Simulation summary

ZrWGe2 [P-6m2], on the lattice of WTiGe2; DFT-PBEsol; resistivity from phonons at 300 K (in the basal plane): 13.98 μΩ cm; resistivity from phonons at 300 K (along c): 30.95 μΩ cm; electron-phonon coupling constant λ: 0.367; electrons' mean free path at 300 K: 8.594 nm
SnHf2S5Te [P1]; r2SCAN+D3(BJ); volume: 24.9 Å³/atom
Ru4V3Zr [P4/mmm]; OFR2; net magnetic moment: 0.28 μB/atom
Ag2CdGeTe2Se2 [C2]; HSE12; calculated smallest direct gap: 1.002 eV
In2Bi2S3O3 [P1]; DFT-PBEsol; calculated band gap: 1.19 eV
CsSnSb [P3m1]; DFT (r2SCAN); hole mass (harmonic mean over directions): 0.225 m_e
AlGaPtRu [F-43m]; hybrid DFT (HSE06); bulk modulus: 223 GPa
Ru2B3 [P63/mmc]; DFT-PBEsol; formation energy: -0.37 eV/atom
PbZrHf [P4/nmm]; MACE-MPA-0 (machine-learned potential) (remark: without LO-TO splitting); highest zone-center phonon frequency: 150 cm-1
PtSn2S4Se2 [C2/m], -0.5% biaxial strain in the (100) plane; r2SCAN+D3(BJ); energy relative to the unstrained cell: 0.253 meV/atom; mean in-plane stress, positive in tension: -0.359 GPa
HfZr2S2Se4 [P3m1], +1.5% biaxial strain in the (0001) plane; r2SCAN+D3(BJ); calculated smallest direct gap: 1.281 eV
LiSrSF [P4/nmm]; DFT (r2SCAN); formation energy: -2.79 eV/atom
Bi2AlIn [Pmmn]; DFT (LDA); calculated band gap: 0.00 eV
BaLiBO3 [C2/m]; hybrid DFT (HSE06); calculated band gap: 5.81 eV
MgGe3S2Se2 [R-3m]; DFT (r2SCAN); density: 4.669 g/cm³; mean distance to the nearest neighbour: 2.728 Å; lattice constant a: 3.880 Å; mean distance from the Ge site to its 6 nearest neighbours: 2.772 Å
Li3BiSe3S [Cm]; DFT-PBEsol; transverse speed of sound in a polycrystal: 1.312 km/s; elastic Debye temperature: 152.0 K
chalcopyrite AlGaN2, -0.75% biaxial strain in the (001) plane; hybrid DFT (HSE06); volume: 10.8 Å³/atom
PtCoBr6 [R-3]; DFT-PBEsol; elastic constant C44: 29.18 GPa; largest spin moment on one atom: 2.177 μB; Poisson's ratio (Hill average): 0.244; longitudinal speed of sound in a polycrystal: 3.212 km/s; transverse speed of sound in a polycrystal: 1.869 km/s; elastic Debye temperature: 215.2 K
VLa2CdO6 [R-3]; DFT-PBEsol; formation energy: -2.70 eV/atom
In2Al2N3P [Cm], +1.5% uniaxial strain along [001]; BEEF-vdW; volume: 15.7 Å³/atom
CuSnAsSe [R3m]; DFT-PBEsol; formation energy: -0.16 eV/atom
Au7Ge [Fm-3m]; DFT-PBEsol; formation energy: 0.03 eV/atom
ZrCoNiSi2 [I-4m2], +2% uniaxial strain along [001], other dimensions held; OFR2; net magnetic moment: 0.18 μB/atom
Fe6MoCr2Si3 [Immm]; MACE-MPA-0 (machine-learned potential); elastic Debye temperature: 504.8 K